{"compound": "NbIrSn", "space_group": "F-43m", "system": "electrons", "method": "r²SCAN + SOC", "remark": "The undoped crystal's own electrons and holes change the coefficient by 10 μV/K or more up to 10¹⁸ per cm³ at 900 K, and the second set's often at heavier doping and lower temperature too. Those values hang on the gap, and on giving electrons and holes the same relaxation time. HSE06 gives these bands a gap of 1.24 eV", "Seebeck coefficient at 900 K (doping 1e+18 per cm³) [μV/K]": -338, "Seebeck coefficient at 900 K (doping 1e+19 per cm³) [μV/K]": -387, "Seebeck coefficient at 900 K (doping 1e+20 per cm³) [μV/K]": -211, "Seebeck coefficient at 900 K (doping 1e+21 per cm³) [μV/K]": -91}
{"compound": "CsAgBr2", "space_group": "Cmcm", "method": "r²SCAN+rVV10", "rms displacement along one axis at 0 K (Cs) [Å]": 0.052, "rms displacement along one axis at 0 K (Ag) [Å]": 0.056, "rms displacement along one axis at 0 K (Br) [Å]": 0.055}